reactant complex of the gas-phase oxidative addition Ru(tmm)(CO)2 + SiHCl3 → RuH(SiCl3)(tmm)(CO)2, singlet; tmm: trimethylenemethane | r2SCAN-D4//ωB97X-D3(BJ) (remark: not checked against measurements) | H(298 K) − ΣH(free reactants, 298 K) -57.9 kJ mol⁻¹
orthorhombic Ru2Si (#62), additional atom of ruthenium, on a Si site, having kicked out the Si atom | RPBE + dilute-defect thermodynamics (remark: not checked against measurements; may depend on the cell's size) | effective defect formation energy in the stoichiometric compound at low temperature 3.37 eV
bare Ru(0001), band of the up-and-down vibration of H bonded to three Ru (2 modes per cell) at the reacting site after the step SiH2Cl* → SiH2* + Cl* (earlier: SiH2Cl2 dissociates at its bond to Cl), 1.0 nm² cell | DFT (PBEsol) (remark: such values missed their lab check in r2SCAN+rVV10; two H had left the Si atom beforehand, which the equation doesn't show; the product may have lower forms) | harmonic band position averaged over modes with intensities as weights 1168 1/cm
the reaction MoH2Cp2* → MoH2(Cp)* + (Cp)* on Si-terminated tetragonal MoSi2(112) precovered with 19.4 Mo per nm², 1.65 nm² cell | harmonic transition-state theory on rev-vdW-DF2 (remark: this method missed its lab check on clean surfaces' barriers; an adsorbate's ring lies on the surface, and has nearly left its metal; an adsorbed state may be short-lived; the surface itself rearranges; may be too fast, as any rise to the separated fragments isn't counted; DFT didn't follow the whole path) | log10 k_fwd (s⁻¹) at 200 °C 7.8 | log10 k_fwd (s⁻¹) at 300 °C 8.5 | log10 k_fwd (s⁻¹) at 400 °C 9.0
amorphous Ta3N5 network, reaction Ta-N + HCl → Ta-Cl + H-N of one molecule with one Ta-N bond, state: product, site: one 1.97 Å bond selected for low TS energy, attacked Ta neighbours: 5 N, leaving N neighbours: 3 Ta, angles to the bond at N: 100°, 135° | r2SCAN+rVV10 (remark: a learned potential made the glass; other bonds change too; the molecule falls apart with no barrier; the attacked bond doesn't fully break) | Bader charge on the attacked Ta atom 2.59 e | Bader charge of the leaving nitrogen -1.51 e | Bader charge on the Cl atom of the molecule -0.59 e | atoms-in-molecules (AIM) net charge of the transferred hydrogen 0.46 e
a free-standing (111) film of 6 cation layers cut from cubic (fluorite, Fm-3m) CeO2, 1×2 cell, bare, doped with 1 Zr for Ce per 102 Å² cell, dopants in the outermost cation layer | one-shot HSE06 on r2SCAN+rVV10 orbitals and geometries (remark: the same calculation in r2SCAN+rVV10 missed its lab check) | segregation energy from the film's middle (negative if favorable) 0.189 eV per Zr
InN:S (P6_3mc, N_S = 8.9×10²⁰ cm⁻³, substitutional on 2.78% of the N sublattice), neutral dopants arranged periodically, fixed undoped r2SCAN cell, without spin-orbit interaction | LAK on r2SCAN geometries (remark: the same calculation in HSE06 missed its lab check) | Fermi energy EF above the valence-band maximum (VBM) 1.883 eV | optical band gap widening 1.692 eV | m*_opt (electrons) 0.413 m0 | bare plasma energy 1.72 eV
amorphous In-Ga-Zn oxide (In:Ga:Zn = 3:1:1), O atom (bonded to 2 In and 2 Ga; to 2 In and 1 Ga without the defect; 3.38 Å from the defect) at interstitial H (charge -1; as a hydroxyl; nearest metals Ga at 2.5 Å, In at 2.7 Å, Ga at 2.7 Å, In at 2.9 Å and Ga at 3.1 Å) | r2SCAN meta-GGA (remark: such values missed their lab check; a learned potential made the glass; it may ionize in a larger cell; metals trap two of the electrons, and in HSE06 such forms are almost never as stable as charge +1; includes a lasting rearrangement of the glass; the sign means little, as η is near 1) | oxygen-17 quadrupolar coupling C_Q 3.14 MHz | EFG tensor asymmetry 0.92
added bromine atom in amorphous Ti37Al27C36, in one cell, at the highest saddle of the easiest endless path, with nearby atoms Al 2.44, Al 2.53, Ti 2.55, Ti 2.56, Ti 2.86, Ti 3.25 Å away, without zero-point energy | PBEsol on rescaled r2SCAN geometries (remark: not checked against measurements; a site's energy may be too low, if the glass itself settled; a most stable site has a host atom moved to another place, and a lower one may have been missed; the chain of hops may not join up in DFT; for H in metallic glasses such barriers are mostly above the measured ones; a learned potential made the glass) | diffusivity activation energy (Ea) 2.31 eV
hydroxyl-terminated wurtzite ZnO(0001) with bridging OH at a surface density of 5.6 nm⁻², surface Zn atom (bonded to 4 O; 1.3 Å below the adsorbate-free surface's top heavy atom) beside intact adsorbed H2S, at a coverage of 0.92/nm² | r2SCAN ΔSCF on r2SCAN+rVV10 geometries (remark: its lab check passed, but had no case like this; the slab has an unscreened polarization field; at best metastable, as a reacted form is lower; a bond of the surface opens) | ΔBE_final(Zn 2p3/2) vs. substrate peak 0.21 eV
diamond cubic silicon, complex formed by a Si self-interstitial and substitutional Ge (Si(i)–Ge(Si)), M_tot = 1 μ_B at q = +1, M_tot = 0 μ_B at q = 0, metastable state at q = +1 | HISS + one-dimensional multiphonon theory with HSE06 coupling (remark: it has rearranged away from the named sites; one charge is never the lowest (negative U); from an extrapolated curve; such values missed their lab check badly, and real capture can be far faster) | direct MPE hole capture cross section at 300 K (initial charge 0) 2e-15 cm²
SiFCH3(ads) → SiCH3(ads) + F(ads) on clean Si-terminated ZrSi2(021), axes c < a < b | optB88-vdW//rev-vdW-DF2 (remark: the same calculation in rev-vdW-DF2 missed its lab check; the barrier may be too low, as DFT didn't follow the whole path) | reaction barrier measured from the adsorbed reactant 0.53 eV
PtAl2 (Fm-3m), free-standing 0.82 nm diameter [100] nanowire, 18 atoms per repeat, as Al12Pt6 | PBEsol + non-self-consistent spin-orbit coupling on rescaled r2SCAN geometries | DOS at EF 0.299 states/(eV atom)
the reaction Al(hfac)(CH3)2* → Al(hfac)(CH3)* + CH3* on Al/Cu-terminated θ-CuAl2(101), hfac: hexafluoroacetylacetonate | optB88-vdW//rev-vdW-DF2 (remark: the same calculation in rev-vdW-DF2 missed its lab check; the barrier may be far too high, as the top wasn't joined to the reactant; no saddle, as the path falls straight to the products) | E_max(proposed path) − E(adsorbed reactant) 0.96 eV | barrier along the proposed path, relative to the gas-phase reactant -1.02 eV
amorphous In-Ga-O with In:Ga = 3:1, O atom (bonded to 2 In and 2 Ga; to 1 In and 2 Ga without the defect; 2.47 Å from the defect) at interstitial H (charge -1; as H on metal; nearest metals Ga at 1.7 Å, In at 2.0 Å, Ga at 2.6 Å, In at 3.6 Å and Ga at 3.7 Å) | LAK on r2SCAN geometries (remark: such values missed their lab check; a learned potential made the glass; usually not the lowest form at this charge) | oxygen-17 quadrupolar coupling C_Q 2.85 MHz
hydroxylated (001) surface of anatase TiO2 with 4.7 terminal OH groups per nm², surface O atom (bonded to H and Ti, and to Zr of the adsorbate; donating an H bond to O; 0.1 Å below the adsorbate-free surface's top heavy atom) beside reacted Zr(NMe2)4 (turned into C8H26N4Zr (with H2 from the slab, on O)), at a coverage of 0.78/nm² | PBEsol ΔSCF on r2SCAN+rVV10 geometries (remark: its lab check passed, but had no case like this; the real surface's full reconstruction is left out; other products may be lower) | O 1s BE (vs. E_vac of the adsorbate-free surface, one-point calibration to experiment) 536.92 eV | O 1s core-level shift with respect to the substrate line 1.24 eV
amorphous In-Ga-O with In:Ga = 2:1, O atom (neighbours Ga at 1.99 Å (which has 4 O), In at 2.16 Å (5 O), In at 2.20 Å (5 O), In at 2.28 Å (4 O); 3.99 Å from the defect) at an O vacancy (charge 0; the missing O was bonded to 3 In; nearest metals In at 1.7 Å, In at 2.0 Å, In at 2.2 Å, In at 3.2 Å and In at 3.3 Å) | LAK on r2SCAN geometries (remark: such values missed their lab check; a learned potential made the glass) | oxygen-17 quadrupolar coupling C_Q -3.48 MHz | EFG tensor asymmetry 0.56
4H-silicon carbide, Be dopant on a Si site (Be(Si)), 4H polytype, charge 0, spin 1, on the hexagonal site of Si, about Cs symmetry, nucleus: C with 4 Si at 1.89 to 1.91 Å, 3.01 Å from the atom with the most spin, mean of 2 alike | DD-PBE0 on HSE06 geometries | A_iso(¹³C) 4.05 MHz | b(¹³C) (where A∥ = a + 2b) 3.46 MHz | local spin population from Voronoi analysis 0.063 electrons
gaseous TiCl3(Me-amd), name: trichloro(N,N'-dimethylacetamidinato)titanium | ωB97X-D3(BJ) | stockholder (Hirshfeld) charge on Ti 0.43 e | least positive chlorine partial atomic charge (Hirshfeld) -0.20 e | highest net charge on an individual chlorine atom from Hirshfeld population analysis -0.15 e | Hirshfeld group charge of the N,N'-dimethylacetamidinate 0.10 e
m-zirconium oxide, complex formed by an O self-interstitial and a Cl dopant on an O site (O(i)–Cl(O)), charge -2, spin 1/2, on the O site with 3 Zr at a mean 2.09 Å, about C1 symmetry, nucleus: Zr with 7 O at 2.05 to 2.28 Å, 5.63 Å from the atom with the most spin | r2SCAN on HSE06 geometries (remark: hardly checked against measurements for such a metal; much of the isotropic part may be the PAW potential's error; the isotropic part is numerically unsure by about 3 MHz; the orbital term is left out, and may be large; the isotropic part lacks core polarization; in a test radical the isotropic part was over 25% off the all-electron value) | ⁹¹Zr isotropic hyperfine coupling constant -4.91 MHz
oxygen interstitial close to the amorphous HfO2/amorphous InGaZnO4 interface, 3.2 Å into the amorphous HfO2 from interface 2, bonded to 1 Hf + 1 O at charge +2, bonded to 1 Ga + 2 In + 1 Zn at charge -2, Fermi level at the VBM of amorphous InGaZnO4, against O2 molecules | HSE06 hybrid DFT (remark: one site in one model; its depth differs with its charge; not checked against measurements) | defect formation energy in charge state +1 0.19 eV
rutile stannic oxide (#136), Ca dopant on a Sn site (Ca(Sn)), overall spin moment 2 μB when the defect charge is 0, 1 μB when it is -1 | r2SCAN meta-GGA (remark: the spin is unsure; a lower electronic state was found; such values missed their lab check) | reorganization energy in charge state 0, from the optimized geometry of charge state -1 0.33 eV | HR factor, q = 0, starting at the q = -1 geometry 5.8 | effective phonon energy at charge 0, 0/-1 configuration coordinate 24 meV | reorganization energy in charge state -1, from the optimized geometry of charge state 0 0.35 eV | HR factor, q = -1, starting at the q = 0 geometry 6.2 | effective phonon energy at charge -1, 0/-1 configuration coordinate 27 meV
amorphous form of In2O3, O atom (neighbours In at 2.08 Å (which has 5 O), In at 2.12 Å (3 O), In at 2.15 Å (6 O); 2.79 Å from the defect) at an O vacancy (charge 0; the missing O was bonded to 3 In; nearest metals In at 1.8 Å, In at 2.0 Å, In at 2.6 Å, In at 3.5 Å and In at 3.8 Å) | LAK with a full core hole on r2SCAN geometries (remark: such values missed their lab check; a learned potential made the glass; the structure isn't a minimum in HSE06) | shift in the O K-edge absorption threshold with respect to the same atom without the defect -0.37 eV | O K-edge absorption centroid shift relative to the same atom without the defect 0.11 eV
wurtzite beryllia, F dopant on an O site (F(O)), overall spin moment 0 μB when the defect charge is -1, 1 μB when it is -2 | HSE06 hybrid DFT (remark: one charge is never the lowest (negative U); from an extrapolated curve; such values missed their lab check) | reorganization energy in charge state -2, from the optimized geometry of charge state -1 1.66 eV | HR factor, q = -2, starting at the q = -1 geometry 23